[DFT (r2SCAN)] Ru2Ir3Cr in Amm2, -0.5% uniaxial strain along [010]: largest Ru–ligand distance in the first coordination shell = 2.738 Å, mean lateral strain ε_lat = 0.115 %
[DFT (r2SCAN)] Al8Cu3NiRu4 in Amm2, +0.5% biaxial strain in the (010) plane: largest Ru–ligand distance in the first coordination shell = 3.067 Å, out-of-plane strain ε_⊥ for the (010) orientation = -0.410 %
[DFT (r2SCAN)] NiCo2Ru3WTi in I212121, at 8 GPa: largest Ru–ligand distance in the first coordination shell = 2.662 Å, volumetric strain = -2.690 %
[DFT (r2SCAN)] Sb2RuFeO6 in Cm, -1.5% uniaxial strain along [100]: largest Ru–ligand distance in the first coordination shell = 2.099 Å, mean lateral strain ε_lat = 0.431 %
[DFT-PBEsol] FeRuP2 in P21/m, -0.5% biaxial strain in the (001) plane: largest Ru–ligand distance in the first coordination shell = 2.459 Å, out-of-plane strain ε_⊥ for the (001) orientation = 0.409 %
[hybrid DFT (HSE06)] ordered RuAsTe0.5Se0.5 in P-1, at 6 GPa: largest Ru–ligand distance in the first coordination shell = 2.852 Å, volumetric strain = -3.685 %
[DFT (r2SCAN)] IrRu5 in Cmmm, at 12 GPa: largest Ru–ligand distance in the first coordination shell = 2.665 Å, volumetric strain = -3.190 %
[DFT (r2SCAN)] Zr5RuN5 in C2/m, +1.5% uniaxial strain along [100]: largest Ru–ligand distance in the first coordination shell = 2.314 Å, mean lateral strain ε_lat = -0.555 %
[DFT (r2SCAN)] Ru3Mo in Pmm2, +1% uniaxial strain along [010]: largest Ru–ligand distance in the first coordination shell = 2.761 Å, mean lateral strain ε_lat = -0.240 %
[DFT (r2SCAN)] CoRu4WMo2 in C2/m, at 5 GPa: largest Ru–ligand distance in the first coordination shell = 2.706 Å, volumetric strain = -1.565 %
[DFT-PBEsol] Rh3Co2Ru3 in Pmm2: largest Ru–ligand distance in the first coordination shell = 2.664 Å
[DFT (r2SCAN)] RuMo3CN in Imm2, +1% uniaxial strain along [100]: largest Ru–ligand distance in the first coordination shell = 2.141 Å, mean lateral strain ε_lat = -0.275 %
[DFT-PBEsol] Ru4CoNi3 in Imm2, at 20 GPa: largest Ru–ligand distance in the first coordination shell = 2.563 Å, volumetric strain = -5.883 %
[DFT (r2SCAN)] Ru2FeNb3Ti6 in Cmmm: largest Ru–ligand distance in the first coordination shell = 2.659 Å
[DFT (r2SCAN)] Ir7CoRu4 in C2, -2.4% uniaxial strain along [010]: largest Ru–ligand distance in the first coordination shell = 2.714 Å, mean lateral strain ε_lat = 0.536 %
[DFT (r2SCAN)] IrRuY in Imma, -2.4% biaxial strain in the (001) plane: largest Ru–ligand distance in the first coordination shell = 2.689 Å, out-of-plane strain ε_⊥ for the (001) orientation = 3.363 %
[DFT (r2SCAN)] Ni2Ru2MoTaSi6 in Cm, +2% uniaxial strain along [001]: largest Ru–ligand distance in the first coordination shell = 2.534 Å, mean lateral strain ε_lat = -0.825 %